Relaxed structures from a DFT study of the C vacancy at the C core of the basal 90° Shockley partial in SiC (P63mc)

They can include metastable forms and reference structures, such as a clean host or a free molecule. Learned potentials proposed many of the starting structures, and made any amorphous part.

The defect in the dipole's cell (C447Si448), relaxed in r2SCAN:
895
Lattice="19.5304 -20.1947 -1.4829 17.7455 20.1947 1.5496 0 0 12.3107" pbc="T T T"
C 19.089 -17.972 -0.004
Si 20.883 -17.344 0.009
C 20.972 -15.45 0.02
C 15.682 -15.428 -0.003
Si 17.455 -14.806 0.008
Si 22.762 -14.821 0.033
C 17.495 -12.913 0.022
C 22.808 -12.917 0.043
Si 15.732 -12.282 0.018
Si 21.036 -12.286 0.035
C 10.428 -10.405 0.021
C 15.736 -10.404 0.029
C 21.053 -10.392 0.044
Si 13.965 -9.784 0.026
Si 19.274 -9.765 0.039
C 8.655 -7.926 0.014
C 13.949 -7.907 0.035
C 19.259 -7.87 0.047
Si 10.423 -7.325 0.028
Si 15.706 -7.27 0.042
C 10.417 -5.463 0.042
C 31.816 -5.322 0.034
Si 6.956 -4.816 -0.007
Si 28.183 -4.577 0.037
C 7.037 -2.942 -0.034
C 33.737 -2.816 0.009
C 28.172 -2.602 0.002
Si 5.334 -2.242 -0.036
Si 31.968 -2.153 -0.013
Si 26.383 -12.31 0.062
C 26.398 -10.394 0.06
Si 24.619 -9.746 0.055
C 24.619 -7.83 0.063
C 29.975 -7.829 0.054
Si 21.029 -7.233 0.056
Si 26.403 -7.177 0.066
C 15.659 -5.388 0.053
C 20.979 -5.342 0.068
C 26.388 -5.256 0.077
Si 12.155 -4.813 0.06
Si 17.404 -4.736 0.06
Si 22.746 -4.693 0.082
C 12.096 -2.933 0.09
C 17.284 -2.843 0.071
C 22.628 -2.799 0.106
Si 15.481 -2.232 0.062
Si 20.801 -2.188 0.088
Si 26.229 -2.074 0.124
C 15.2 -0.352 0.058
C 20.571 -0.305 0.099
Si 13.318 0.242 0.053
Si 18.758 0.317 0.067
Si 10.342 -2.36 0.165
Si 24.046 0.373 0.178
C 25.84 -0.218 0.29
C 9.8 -0.551 0.55
C 8.271 -0.54 1.246
C 29.617 -0.196 1.306
Si 31.407 0.383 1.434
Si 18.233 -17.335 1.533
C 18.319 -15.444 1.546
Si 14.826 -14.78 1.537
C 7.793 -5.468 1.545
C 4.45 -2.867 1.51
C 31 -2.762 1.538
Si 7.895 -2.373 1.512
Si 2.717 -2.211 1.502
Si 34.67 -2.19 1.545
Si 29.21 -2.052 1.503
C 2.907 -0.314 1.483
C 34.872 -0.296 1.511
Si 4.72 0.303 1.476
Si 36.672 0.331 1.536
C 4.908 2.195 1.504
C 31.578 2.272 1.506
Si 6.744 2.79 1.524
Si 33.352 2.878 1.526
Si 28.158 3.023 1.526
C 6.8 4.692 1.54
C 28.171 4.872 1.542
Si 29.941 5.451 1.543
C 12.204 9.769 1.549
Si 10.429 10.434 1.546
Si 15.775 10.399 1.549
C 15.803 12.303 1.536
C 21.11 12.293 1.547
Si 17.589 12.929 1.538
Si 12.244 12.969 1.532
C 17.651 14.822 1.525
C 22.928 14.784 1.54
Si 14.103 15.48 1.515
Si 19.443 15.454 1.529
C 19.558 17.351 1.514
Si 17.811 17.993 1.503
C 23.642 -15.463 1.571
Si 20.1 -14.812 1.558
C 14.852 -12.898 1.553
C 20.147 -12.914 1.571
C 25.48 -12.937 1.597
Si 13.086 -12.273 1.551
Si 18.379 -12.288 1.564
Si 23.706 -12.29 1.586
C 13.085 -10.408 1.561
C 18.39 -10.401 1.574
C 23.724 -10.386 1.591
Si 11.313 -9.796 1.561
Si 16.617 -9.775 1.569
Si 21.943 -9.755 1.586
Si 27.291 -9.746 1.6
C 11.305 -7.929 1.567
C 16.6 -7.888 1.577
C 21.934 -7.852 1.594
C 27.299 -7.818 1.603
Si 7.775 -7.327 1.552
Si 13.065 -7.304 1.575
Si 18.362 -7.251 1.585
Si 23.711 -7.209 1.603
Si 29.082 -7.173 1.592
C 13.037 -5.434 1.588
C 18.311 -5.364 1.594
C 23.673 -5.31 1.616
C 29.096 -5.238 1.578
Si 9.559 -4.893 1.604
Si 14.771 -4.765 1.594
Si 20.067 -4.718 1.607
Si 30.928 -4.663 1.569
Si 25.451 -4.645 1.625
C 14.674 -2.874 1.608
C 19.949 -2.825 1.622
Si 12.892 -2.271 1.625
Si 18.143 -2.208 1.604
C 17.928 -0.324 1.6
Si 16.112 0.297 1.577
Si 21.416 0.339 1.646
C 15.925 2.19 1.585
C 21.24 2.231 1.618
C 26.422 2.393 1.632
Si 12.291 2.76 1.605
Si 17.689 2.83 1.596
Si 22.979 2.881 1.629
C 12.225 4.662 1.582
C 17.604 4.72 1.587
C 22.914 4.767 1.601
Si 8.612 5.285 1.579
Si 14.009 5.319 1.579
Si 19.37 5.364 1.591
Si 24.657 5.439 1.592
C 8.629 7.218 1.562
C 13.985 7.228 1.568
C 19.334 7.258 1.577
C 24.64 7.312 1.577
C 29.948 7.32 1.56
Si 12.197 7.853 1.561
Si 17.552 7.874 1.57
Si 22.867 7.905 1.577
Si 28.176 7.93 1.562
C 17.55 9.767 1.556
C 22.86 9.781 1.566
Si 21.092 10.405 1.56
Si 26.4 10.4 1.569
Si 22.883 12.906 1.552
C 9.574 -3.064 1.673
C 25.356 -2.745 1.659
Si 23.493 -2.155 1.65
C 12.575 -0.39 1.667
C 23.217 -0.277 1.699
C 10.495 2.094 1.657
Si 10.719 0.206 1.913
Si 26.619 0.548 1.873
Si 28.827 0.549 2.808
Si 7.516 0.219 2.892
Si 5.353 -2.24 3.042
C 5.633 -0.348 2.973
C 32.232 -0.266 2.988
Si 2.059 0.324 3.021
Si 34.029 0.345 3.041
C 7.678 2.118 3.042
C 2.222 2.216 3.03
C 29 2.396 3.044
Si 4.033 2.836 3.038
C 16.897 17.36 3.044
C 19.09 -17.972 3.072
Si 20.885 -17.343 3.083
C 15.681 -15.428 3.074
C 20.972 -15.45 3.096
Si 17.455 -14.806 3.086
Si 22.763 -14.821 3.107
C 17.496 -12.914 3.1
C 22.808 -12.917 3.12
Si 15.734 -12.284 3.095
Si 21.037 -12.287 3.113
Si 26.383 -12.309 3.137
C 10.429 -10.407 3.098
C 15.739 -10.408 3.105
C 21.053 -10.392 3.121
C 26.398 -10.393 3.137
Si 13.968 -9.792 3.1
Si 19.274 -9.766 3.116
Si 24.619 -9.745 3.133
C 8.654 -7.933 3.095
C 13.956 -7.92 3.105
C 19.259 -7.871 3.124
C 24.619 -7.829 3.14
C 29.975 -7.828 3.132
Si 10.429 -7.346 3.115
Si 15.711 -7.276 3.115
Si 21.029 -7.234 3.133
Si 26.402 -7.177 3.144
C 10.429 -5.496 3.137
C 15.672 -5.396 3.122
C 20.98 -5.343 3.145
C 31.816 -5.321 3.112
Si 6.956 -4.828 3.082
Si 12.166 -4.835 3.132
Si 17.416 -4.74 3.134
Si 28.183 -4.576 3.114
C 7.041 -2.954 3.07
C 17.315 -2.849 3.142
C 33.737 -2.816 3.088
C 28.171 -2.602 3.079
Si 15.531 -2.234 3.131
Si 31.968 -2.153 3.065
C 15.325 -0.348 3.123
Si 13.524 0.269 3.116
Si 18.778 0.318 3.147
C 13.254 2.162 3.136
C 18.596 2.211 3.141
C 34.195 2.235 3.065
Si 15.021 2.813 3.131
Si 30.759 2.942 3.051
C 9.521 4.624 3.131
C 14.932 4.704 3.121
C 20.268 4.739 3.136
C 25.538 4.838 3.132
C 30.805 4.815 3.077
Si 5.914 5.345 3.072
Si 11.314 5.29 3.119
Si 16.704 5.348 3.124
Si 22.023 5.387 3.137
Si 27.294 5.472 3.09
C 11.305 7.213 3.103
C 16.667 7.247 3.112
C 21.993 7.275 3.12
C 27.291 7.334 3.099
Si 9.526 7.863 3.098
Si 14.88 7.865 3.105
Si 20.216 7.887 3.115
Si 25.518 7.925 3.112
C 9.536 9.786 3.087
C 14.881 9.765 3.092
C 20.209 9.772 3.101
C 25.514 9.788 3.109
Si 13.103 10.408 3.086
Si 18.438 10.402 3.094
Si 23.741 10.401 3.105
C 13.128 12.322 3.073
C 18.463 12.299 3.08
C 23.748 12.276 3.094
Si 14.923 12.938 3.072
Si 20.242 12.923 3.083
C 14.98 14.835 3.058
C 20.301 14.812 3.071
Si 22.084 15.433 3.076
Si 16.784 15.462 3.06
C 26.388 -5.256 3.155
Si 22.747 -4.693 3.159
C 12.121 -2.954 3.156
C 22.631 -2.8 3.183
Si 10.366 -2.394 3.238
Si 20.806 -2.189 3.165
Si 26.227 -2.073 3.202
C 20.582 -0.306 3.178
C 23.858 2.264 3.176
Si 9.549 2.689 3.168
Si 20.348 2.851 3.153
Si 25.561 2.975 3.168
Si 24.042 0.372 3.255
C 25.837 -0.218 3.367
C 9.981 -0.559 3.634
C 8.391 -0.52 4.34
C 29.616 -0.195 4.384
C 2.938 -0.313 4.549
Si 4.773 0.302 4.53
Si 31.406 0.383 4.512
Si 18.234 -17.335 4.609
C 23.643 -15.466 4.643
C 18.32 -15.445 4.624
Si 14.826 -14.781 4.615
Si 20.101 -14.813 4.635
C 14.853 -12.9 4.631
C 20.147 -12.915 4.648
Si 13.088 -12.276 4.629
Si 18.38 -12.289 4.642
C 13.089 -10.411 4.639
Si 11.315 -9.806 4.641
Si 16.617 -9.777 4.647
C 11.311 -7.945 4.65
Si 7.78 -7.324 4.633
Si 13.076 -7.328 4.644
C 7.806 -5.46 4.631
C 13.062 -5.471 4.646
Si 30.927 -4.663 4.647
C 4.455 -2.86 4.585
C 30.999 -2.762 4.616
Si 7.948 -2.352 4.593
Si 2.724 -2.208 4.576
Si 34.67 -2.189 4.622
Si 29.209 -2.052 4.581
C 12.792 -0.413 4.634
C 34.873 -0.295 4.587
Si 36.674 0.331 4.611
C 4.924 2.193 4.566
C 31.578 2.272 4.584
Si 6.761 2.776 4.575
Si 33.351 2.878 4.604
Si 28.158 3.023 4.603
C 6.806 4.684 4.605
C 28.171 4.872 4.619
Si 8.614 5.289 4.647
Si 29.941 5.451 4.62
C 8.628 7.221 4.637
C 13.988 7.231 4.645
C 29.949 7.32 4.637
Si 12.199 7.855 4.641
Si 28.177 7.928 4.639
C 12.204 9.77 4.628
C 17.55 9.767 4.637
C 22.86 9.778 4.646
Si 10.429 10.435 4.624
Si 15.775 10.399 4.63
Si 21.091 10.404 4.64
Si 26.399 10.395 4.648
C 15.803 12.303 4.615
C 21.109 12.292 4.626
Si 17.589 12.929 4.617
Si 22.882 12.903 4.631
Si 12.244 12.969 4.61
C 17.652 14.822 4.603
C 22.927 14.78 4.621
Si 14.103 15.48 4.593
Si 19.444 15.454 4.607
C 19.561 17.351 4.592
Si 17.813 17.994 4.581
C 17.998 19.89 4.561
C 25.48 -12.939 4.67
Si 23.706 -12.291 4.662
C 18.391 -10.401 4.652
C 23.724 -10.387 4.668
Si 21.942 -9.755 4.663
Si 27.291 -9.746 4.678
C 16.6 -7.891 4.654
C 21.933 -7.852 4.672
C 27.298 -7.819 4.68
Si 18.363 -7.254 4.663
Si 23.711 -7.209 4.681
Si 29.082 -7.173 4.67
C 18.315 -5.368 4.673
C 23.672 -5.31 4.695
C 29.096 -5.238 4.656
Si 9.579 -4.893 4.689
Si 14.792 -4.785 4.663
Si 20.07 -4.72 4.686
Si 25.451 -4.645 4.703
C 14.728 -2.896 4.667
C 19.958 -2.827 4.701
C 25.355 -2.745 4.738
Si 12.966 -2.307 4.667
Si 18.158 -2.212 4.685
Si 23.492 -2.156 4.73
C 17.954 -0.327 4.688
Si 16.157 0.296 4.668
Si 21.415 0.338 4.73
C 10.543 2.073 4.747
C 15.935 2.189 4.677
C 21.24 2.23 4.699
C 26.422 2.393 4.71
Si 12.32 2.768 4.685
Si 17.696 2.832 4.682
Si 22.978 2.88 4.708
C 12.237 4.667 4.659
C 17.607 4.721 4.669
C 22.913 4.766 4.68
Si 14.016 5.324 4.657
Si 19.372 5.365 4.672
Si 24.657 5.439 4.67
C 19.336 7.259 4.657
C 24.64 7.311 4.655
Si 17.553 7.875 4.651
Si 22.867 7.904 4.657
C 9.624 -3.051 4.768
C 23.216 -0.278 4.78
Si 11.032 0.187 4.942
Si 26.618 0.548 4.951
Si 28.826 0.549 5.886
Si 7.537 0.241 6.019
C 19.092 -17.972 6.147
C 7.058 -2.909 6.144
Si 5.357 -2.23 6.115
Si 31.968 -2.153 6.143
C 5.649 -0.341 6.053
C 32.232 -0.266 6.065
Si 2.068 0.324 6.086
Si 34.029 0.345 6.118
C 7.663 2.131 6.11
C 2.227 2.216 6.1
C 34.196 2.236 6.142
C 29 2.396 6.122
Si 4.038 2.832 6.105
Si 30.759 2.942 6.129
Si 5.915 5.342 6.141
C 14.981 14.835 6.136
C 20.303 14.814 6.149
Si 16.784 15.462 6.138
C 16.898 17.36 6.121
Si 20.888 -17.345 6.157
C 20.974 -15.451 6.172
C 15.682 -15.429 6.152
Si 17.456 -14.806 6.163
Si 22.765 -14.823 6.183
C 17.497 -12.914 6.178
C 22.81 -12.919 6.197
Si 15.734 -12.284 6.173
Si 21.037 -12.287 6.19
Si 26.381 -12.31 6.213
C 10.429 -10.409 6.179
C 15.74 -10.408 6.184
C 21.053 -10.393 6.199
C 26.397 -10.394 6.214
Si 13.968 -9.792 6.182
Si 19.274 -9.766 6.194
Si 24.618 -9.746 6.21
C 8.656 -7.934 6.174
C 13.955 -7.919 6.192
C 19.257 -7.871 6.204
C 24.618 -7.83 6.218
C 29.975 -7.83 6.21
Si 10.431 -7.354 6.193
Si 15.713 -7.282 6.195
Si 21.028 -7.234 6.212
Si 26.402 -7.177 6.222
C 10.443 -5.508 6.213
C 15.676 -5.406 6.202
C 20.979 -5.343 6.226
C 26.388 -5.256 6.233
C 31.816 -5.322 6.189
Si 12.2 -4.897 6.189
Si 6.967 -4.801 6.16
Si 17.42 -4.745 6.214
Si 22.746 -4.694 6.239
Si 28.183 -4.577 6.192
C 12.218 -3.071 6.184
C 17.324 -2.855 6.222
C 33.736 -2.816 6.165
C 28.171 -2.602 6.157
Si 15.545 -2.25 6.21
Si 20.804 -2.19 6.249
C 15.347 -0.363 6.21
Si 13.563 0.232 6.165
Si 18.771 0.315 6.244
C 13.239 2.123 6.224
C 18.596 2.208 6.227
Si 9.516 2.687 6.22
Si 15.009 2.799 6.22
Si 20.348 2.85 6.235
Si 25.562 2.975 6.246
C 9.511 4.623 6.196
C 14.922 4.691 6.201
C 20.267 4.738 6.216
C 25.538 4.838 6.21
C 30.805 4.815 6.155
Si 11.304 5.279 6.193
Si 16.697 5.342 6.205
Si 22.023 5.386 6.216
Si 27.294 5.472 6.168
C 11.302 7.207 6.18
C 16.663 7.242 6.19
C 21.993 7.275 6.199
C 27.292 7.333 6.177
Si 9.525 7.863 6.173
Si 14.875 7.858 6.186
Si 20.215 7.886 6.195
Si 25.518 7.923 6.191
C 9.536 9.786 6.164
C 14.879 9.761 6.172
C 20.21 9.772 6.181
C 25.514 9.786 6.188
Si 13.103 10.407 6.166
Si 18.439 10.402 6.174
Si 23.743 10.402 6.184
C 13.129 12.321 6.152
C 18.464 12.299 6.159
C 23.752 12.279 6.173
Si 14.923 12.938 6.151
Si 20.243 12.925 6.162
Si 22.086 15.438 6.154
C 22.629 -2.8 6.265
Si 10.538 -2.408 6.285
Si 26.227 -2.074 6.281
C 20.578 -0.307 6.267
Si 24.042 0.372 6.335
C 23.859 2.264 6.255
C 25.837 -0.218 6.446
C 11.064 -0.586 6.695
C 12.554 -0.551 7.502
C 29.617 -0.196 7.461
C 8.193 -0.407 7.641
C 2.926 -0.312 7.62
Si 4.751 0.304 7.61
Si 31.407 0.383 7.589
C 4.914 2.194 7.642
C 18.003 19.891 7.632
Si 18.236 -17.336 7.686
C 23.642 -15.465 7.723
C 18.321 -15.445 7.702
Si 14.826 -14.781 7.693
Si 20.102 -14.814 7.712
C 14.853 -12.899 7.709
C 20.148 -12.916 7.726
C 25.48 -12.937 7.749
Si 13.088 -12.275 7.708
Si 18.381 -12.289 7.72
Si 23.706 -12.291 7.74
C 13.089 -10.41 7.72
C 18.391 -10.402 7.73
C 23.724 -10.387 7.746
Si 11.315 -9.803 7.722
Si 16.617 -9.777 7.727
Si 21.942 -9.755 7.741
C 11.311 -7.941 7.732
C 16.599 -7.89 7.738
Si 7.783 -7.312 7.708
Si 13.073 -7.322 7.738
Si 18.361 -7.253 7.744
Si 29.082 -7.174 7.747
C 13.057 -5.462 7.749
C 7.81 -5.443 7.704
C 29.096 -5.238 7.734
Si 9.578 -4.864 7.74
Si 14.795 -4.797 7.744
Si 30.927 -4.663 7.724
C 4.456 -2.855 7.659
C 14.735 -2.918 7.744
C 31 -2.762 7.693
Si 12.975 -2.373 7.704
Si 7.937 -2.293 7.68
Si 2.721 -2.208 7.65
Si 34.67 -2.189 7.699
Si 29.209 -2.052 7.658
C 34.875 -0.295 7.662
Si 36.676 0.331 7.684
C 31.578 2.272 7.662
Si 6.742 2.789 7.656
Si 33.352 2.878 7.682
Si 28.158 3.023 7.681
C 12.191 4.609 7.731
C 6.799 4.691 7.68
C 17.6 4.714 7.747
C 28.171 4.872 7.697
Si 8.606 5.294 7.719
Si 13.986 5.289 7.734
Si 24.657 5.439 7.748
Si 29.942 5.451 7.698
C 8.626 7.222 7.712
C 13.974 7.209 7.722
C 19.332 7.256 7.735
C 24.64 7.311 7.734
C 29.95 7.32 7.716
Si 12.193 7.849 7.718
Si 17.549 7.87 7.729
Si 22.867 7.905 7.735
Si 28.177 7.927 7.718
C 12.203 9.766 7.706
C 17.549 9.764 7.715
C 22.861 9.78 7.725
Si 10.428 10.433 7.702
Si 15.774 10.397 7.708
Si 21.093 10.407 7.718
Si 26.399 10.395 7.727
C 15.803 12.302 7.693
C 21.113 12.297 7.704
Si 17.589 12.929 7.694
Si 22.887 12.912 7.708
Si 12.244 12.969 7.688
C 17.652 14.823 7.68
C 22.936 14.795 7.698
Si 14.102 15.48 7.67
Si 19.445 15.456 7.683
C 19.562 17.353 7.666
Si 17.814 17.994 7.656
Si 27.29 -9.748 7.755
C 21.932 -7.852 7.751
C 27.298 -7.819 7.758
Si 23.71 -7.209 7.759
C 18.31 -5.366 7.757
C 23.672 -5.31 7.773
Si 20.066 -4.719 7.767
Si 25.451 -4.645 7.781
C 9.617 -3.004 7.76
C 19.948 -2.826 7.785
C 25.355 -2.745 7.816
Si 18.142 -2.213 7.775
Si 23.491 -2.155 7.81
C 17.921 -0.328 7.785
Si 16.1 0.285 7.772
Si 21.415 0.338 7.812
C 10.351 2.021 7.832
C 15.921 2.178 7.761
C 21.242 2.23 7.779
C 26.422 2.394 7.788
Si 12.222 2.671 7.754
Si 17.685 2.824 7.763
Si 22.979 2.88 7.787
C 22.914 4.766 7.759
Si 19.367 5.361 7.751
C 23.217 -0.277 7.86
Si 9.989 0.076 7.972
Si 26.619 0.548 8.028
Si 28.827 0.549 8.963
C 32.234 -0.266 9.142
C 19.092 -17.973 9.226
Si 20.887 -17.346 9.238
C 15.682 -15.429 9.23
Si 17.456 -14.806 9.241
C 8.658 -7.925 9.248
Si 6.965 -4.79 9.234
C 7.053 -2.904 9.216
C 33.737 -2.816 9.242
C 28.172 -2.602 9.235
Si 5.34 -2.23 9.201
Si 31.968 -2.153 9.22
C 5.542 -0.335 9.175
Si 13.216 0.194 9.238
Si 2.056 0.323 9.163
Si 7.35 0.269 9.169
Si 34.031 0.345 9.195
C 2.223 2.215 9.179
C 7.592 2.155 9.217
C 34.197 2.235 9.22
C 29 2.396 9.199
Si 4.032 2.834 9.188
Si 30.76 2.942 9.207
C 30.805 4.815 9.233
Si 5.913 5.344 9.222
Si 27.294 5.472 9.247
C 9.535 9.783 9.242
C 14.877 9.755 9.247
Si 13.102 10.405 9.242
C 13.128 12.32 9.229
C 18.466 12.3 9.236
Si 14.922 12.938 9.228
Si 20.244 12.927 9.239
C 14.98 14.835 9.213
C 20.304 14.817 9.226
Si 22.088 15.443 9.23
Si 16.783 15.462 9.215
C 16.898 17.36 9.196
C 20.974 -15.452 9.251
Si 22.765 -14.823 9.264
C 17.496 -12.914 9.256
C 22.81 -12.918 9.275
Si 15.734 -12.283 9.251
Si 21.037 -12.287 9.268
Si 26.38 -12.309 9.294
C 10.428 -10.407 9.257
C 15.738 -10.406 9.263
C 21.053 -10.393 9.277
C 26.397 -10.394 9.293
Si 13.967 -9.789 9.264
Si 19.274 -9.766 9.273
Si 24.618 -9.746 9.288
C 13.953 -7.915 9.277
C 19.258 -7.87 9.282
C 24.619 -7.83 9.296
C 29.975 -7.83 9.287
Si 10.429 -7.33 9.266
Si 15.709 -7.277 9.28
Si 21.028 -7.234 9.291
Si 26.402 -7.178 9.299
C 10.43 -5.469 9.278
C 15.665 -5.399 9.293
C 20.978 -5.342 9.305
C 26.388 -5.256 9.31
C 31.816 -5.322 9.267
Si 12.168 -4.826 9.274
Si 17.407 -4.739 9.297
Si 22.745 -4.693 9.316
Si 28.183 -4.577 9.27
C 12.146 -2.945 9.265
C 17.288 -2.847 9.308
C 22.627 -2.799 9.343
Si 10.431 -2.275 9.264
Si 15.485 -2.245 9.298
Si 20.8 -2.189 9.328
C 15.152 -0.37 9.268
C 20.573 -0.305 9.345
Si 18.761 0.315 9.321
C 13.165 2.096 9.281
C 18.594 2.207 9.303
C 23.861 2.264 9.332
Si 9.44 2.721 9.31
Si 14.964 2.767 9.284
Si 20.346 2.849 9.312
Si 25.563 2.976 9.324
C 9.487 4.638 9.278
C 14.898 4.668 9.276
C 20.266 4.737 9.292
C 25.539 4.838 9.288
Si 11.29 5.266 9.269
Si 16.682 5.329 9.28
Si 22.022 5.387 9.293
C 11.299 7.199 9.256
C 16.656 7.233 9.267
C 21.992 7.275 9.276
C 27.291 7.334 9.256
Si 14.869 7.849 9.26
Si 9.523 7.859 9.252
Si 20.214 7.886 9.271
Si 25.518 7.925 9.269
C 20.21 9.773 9.258
C 25.514 9.788 9.267
Si 18.439 10.402 9.251
Si 23.744 10.406 9.261
C 23.755 12.286 9.25
Si 26.228 -2.074 9.358
Si 24.045 0.372 9.412
C 25.84 -0.218 9.523
C 29.618 -0.196 10.538
C 4.443 -2.863 10.738
Si 2.711 -2.21 10.731
Si 29.21 -2.052 10.736
C 8.203 -0.393 10.661
C 2.887 -0.313 10.711
C 34.874 -0.296 10.741
Si 4.686 0.308 10.708
Si 31.407 0.383 10.666
C 4.893 2.198 10.736
C 31.579 2.272 10.739
Si 14.103 15.48 10.748
C 19.56 17.353 10.742
Si 17.812 17.994 10.732
C 17.996 19.89 10.707
Si 18.235 -17.337 10.765
C 23.64 -15.462 10.806
C 18.32 -15.445 10.779
Si 14.826 -14.78 10.77
Si 20.101 -14.814 10.791
C 14.852 -12.898 10.787
C 20.147 -12.915 10.803
C 25.479 -12.935 10.831
Si 13.086 -12.273 10.785
Si 18.38 -12.288 10.798
Si 23.705 -12.29 10.819
C 13.085 -10.407 10.797
C 18.39 -10.401 10.808
C 23.724 -10.386 10.824
Si 11.313 -9.795 10.796
Si 16.617 -9.775 10.805
Si 21.942 -9.755 10.819
Si 27.291 -9.747 10.833
C 11.305 -7.929 10.804
C 16.599 -7.888 10.816
C 21.933 -7.852 10.828
C 27.299 -7.819 10.836
Si 7.787 -7.306 10.782
Si 13.063 -7.299 10.811
Si 18.361 -7.251 10.822
Si 23.711 -7.209 10.836
Si 29.082 -7.173 10.825
C 7.817 -5.434 10.774
C 13.03 -5.426 10.824
C 18.308 -5.363 10.834
C 29.096 -5.238 10.811
Si 9.579 -4.823 10.806
Si 14.767 -4.767 10.827
Si 20.063 -4.717 10.844
Si 30.928 -4.663 10.802
C 9.627 -2.931 10.83
C 14.658 -2.88 10.838
C 31 -2.762 10.771
Si 7.921 -2.271 10.751
Si 12.864 -2.279 10.844
Si 18.127 -2.208 10.846
Si 34.67 -2.19 10.777
C 12.415 -0.447 10.845
C 17.882 -0.325 10.841
Si 16.033 0.283 10.82
Si 36.675 0.33 10.765
C 15.901 2.177 10.822
Si 12.218 2.685 10.826
Si 6.72 2.801 10.759
Si 17.674 2.82 10.831
Si 33.352 2.878 10.759
Si 28.159 3.023 10.759
C 12.191 4.616 10.81
C 6.791 4.699 10.772
C 17.595 4.711 10.821
C 22.914 4.767 10.835
C 28.171 4.872 10.775
Si 8.601 5.295 10.81
Si 13.985 5.291 10.812
Si 19.363 5.359 10.825
Si 24.657 5.439 10.826
Si 29.941 5.451 10.776
C 8.625 7.222 10.795
C 13.974 7.21 10.801
C 19.331 7.255 10.811
C 24.64 7.312 10.811
C 29.949 7.321 10.794
Si 12.193 7.847 10.794
Si 17.548 7.869 10.803
Si 22.867 7.906 10.812
Si 28.176 7.929 10.797
C 12.202 9.765 10.782
C 17.548 9.763 10.789
C 22.862 9.783 10.801
Si 10.428 10.432 10.779
Si 15.774 10.397 10.783
Si 21.094 10.408 10.794
Si 26.401 10.401 10.803
C 15.803 12.302 10.769
C 21.114 12.298 10.781
Si 17.589 12.929 10.771
Si 22.888 12.915 10.785
Si 12.244 12.968 10.765
C 17.652 14.823 10.757
C 22.936 14.797 10.774
Si 19.443 15.456 10.76
C 23.672 -5.31 10.85
Si 25.451 -4.645 10.858
C 19.939 -2.824 10.86
C 25.356 -2.745 10.893
Si 23.493 -2.155 10.885
C 23.219 -0.277 10.935
Si 21.418 0.339 10.885
C 10.364 2.034 10.85
C 21.243 2.231 10.854
C 26.423 2.394 10.865
Si 22.98 2.881 10.863
Si 10.114 0.126 11.065
Si 26.62 0.548 11.106
Si 28.828 0.549 12.04
C 5.529 -0.345 12.233
C 32.233 -0.266 12.221
Si 7.338 0.244 12.182
Si 2.047 0.323 12.255
Si 34.031 0.345 12.274
C 7.612 2.132 12.3
C 2.218 2.215 12.265
C 34.197 2.235 12.298
C 29.001 2.396 12.277
Si 4.026 2.837 12.277
Si 30.76 2.942 12.285
C 30.805 4.815 12.311
Si 5.911 5.348 12.309
Si 11.3 5.274 12.349
Si 27.294 5.472 12.324
C 11.3 7.204 12.335
C 16.661 7.239 12.344
C 27.291 7.334 12.333
Si 9.524 7.861 12.332
Si 14.874 7.856 12.335
Si 20.214 7.886 12.347
Si 25.518 7.926 12.346
C 9.535 9.785 12.32
C 14.878 9.76 12.323
C 20.209 9.772 12.333
C 25.515 9.79 12.342
Si 13.102 10.406 12.318
Si 18.438 10.401 12.326
Si 23.745 10.408 12.337
C 13.128 12.321 12.306
C 18.464 12.299 12.312
C 23.758 12.289 12.327
Si 14.922 12.938 12.305
Si 20.242 12.925 12.316
C 14.98 14.835 12.29
C 20.3 14.814 12.303
Si 22.082 15.437 12.308
Si 16.784 15.462 12.292
C 16.898 17.36 12.275
C 13.193 2.138 12.363
C 18.592 2.209 12.371
C 23.86 2.264 12.409
Si 9.482 2.683 12.399
Si 14.981 2.789 12.359
Si 20.345 2.85 12.384
Si 25.563 2.976 12.401
C 9.502 4.618 12.359
C 14.912 4.686 12.353
C 20.266 4.738 12.367
C 25.539 4.839 12.365
Si 16.69 5.338 12.355
Si 22.022 5.387 12.369
C 21.992 7.275 12.352
C 17.99 19.889 13.794
